DFT results

- CuPtY2 (space group #38): DFT-r2SCAN formation energy from the elements -0.85 eV atom⁻¹
- Ni5Al2 (space group R-3m): DFT-HSE06 formation energy from the elements -0.37 eV atom⁻¹